According to PW6B95-D3(BJ)//ωB97X-D3(BJ), MoCl4 + HBr → MoBrCl3 + HCl (gas-phase protonolysis) (remark: the same calculation in ωB97M-V missed its lab check on activation energies) has a TS enthalpy relative to isolated reactants (triplet surface, T = 298 K) of 50.3 kJ mol⁻¹.
At the ωB97M-V//ωB97X-D3(BJ) level, the gas-phase reaction MoCp2 + Si(OH)(OSiH3)3 → MoH(OSi(OSiH3)3)Cp2 (second reactant: a molecular model of a lone silanol; surface modeled: silica) (remark: not checked against measurements) shows an enthalpy of activation at 298 K (singlet pathway, from separated reactants) of 22.0 kJ mol⁻¹.
At the PW6B95-D3(BJ)//ωB97X-D3(BJ) level, the protolytic ligand exchange Al(CH3CH(CH3)O)(CH3)2 + CH3CH2OH → Al(CH3CH(CH3)O)(CH3CH2O)(CH3) + CH4 in the gas phase (remark: the same calculation in ωB97M-V missed its lab check on activation energies) shows an enthalpy of activation at 298 K (singlet pathway, from separated reactants) of -18.2 kJ mol⁻¹.
According to ωB97M-V//ωB97X-D3(BJ), the gas-phase abstraction Al(CH3CH(CH3)O)(CH3)2 + Br → Al(CH3CH(CH3)O)(CH2)(CH3) + HBr (remark: this method missed its lab check on activation energies; the saddle lies below the separated products) has a Δ‡H at 298 K (doublet PES, referenced to separated reactants) of 38.0 kJ mol⁻¹.
At the r2SCAN-D4//ωB97X-D3(BJ) level, the homogeneous gas reaction in which BBr3 and SiH(CH3)3 swap ligands to yield BHBr2 and SiBr(CH3)3 (remark: not checked against measurements) shows an enthalpy of activation at 298 K (singlet pathway, from separated reactants) of 40.3 kJ mol⁻¹.
According to PW6B95-D3(BJ)//ωB97X-D3(BJ), the gas-phase reaction MoO2Cl2 + CH3C(O)OH → MoO2(CH3C(O)O)Cl + HCl (remark: the same calculation in ωB97M-V missed its lab check on activation energies) has an enthalpy of activation at 298 K (singlet pathway, from separated reactants) of 19.9 kJ mol⁻¹.
According to ωB97M-V//ωB97X-D3(BJ), the gas-phase silylation Ti(CH3)2Cp2 + Si2H6 → Ti(SiH3)(CH3)Cp2 + SiH3CH3 (remark: not checked against measurements; part of the path wasn't followed, so the barrier may be higher) has an enthalpy of activation at 298 K (singlet pathway, from separated reactants) of 189.8 kJ mol⁻¹.
At the PW6B95-D3(BJ)//ωB97X-D3(BJ) level, the insertion Si(CH3)4(g) + GeH2(g) → CH3GeH2Si(CH3)2CH3(g) (remark: the same calculation in ωB97M-V missed its lab check on activation energies) shows an enthalpy of activation at 298 K (singlet pathway, from separated reactants) of 59.5 kJ mol⁻¹.
According to PBE0-D3(BJ)//ωB97X-D3(BJ), the gas-phase protonolysis Ti(CH3CH(CH3)O)4 + CH3OH → Ti(CH3CH(CH3)O)3(CH3O) + CH3CH(CH3)OH (remark: the same calculation in ωB97M-V missed its lab check on activation energies; the saddle lies below the separated products) has an enthalpy of activation at 298 K (singlet pathway, from separated reactants) of 0.4 kJ mol⁻¹.
At the PW6B95-D3(BJ)//ωB97X-D3(BJ) level, the gas-phase protolysis BBrI2 + HI → BI3 + HBr (remark: the same calculation in ωB97M-V missed its lab check on activation energies) shows an enthalpy of activation at 298 K (singlet pathway, from separated reactants) of 82.3 kJ mol⁻¹.
According to PW6B95-D3(BJ)//ωB97X-D3(BJ), Ir(CH3O)2F4 + CH3OH → Ir(CH3O)3F3 + HF (gas-phase protonolysis) (remark: the same calculation in ωB97M-V missed its lab check on activation energies; strong spin-orbit coupling is left out) has an enthalpy change from separated reactants to the quartet-path TS at 298 K of 118.8 kJ mol⁻¹.
According to r2SCAN-D4//ωB97X-D3(BJ), the gas-phase oxidative addition Ir(EtCp)(CO) + NH3 → IrH(EtCp)(NH2)(CO) (remark: the same calculation in ωB97M-V missed its lab check on activation energies; strong spin-orbit coupling is left out) has an enthalpy of activation at 298 K (singlet pathway, from separated reactants) of -48.0 kJ mol⁻¹.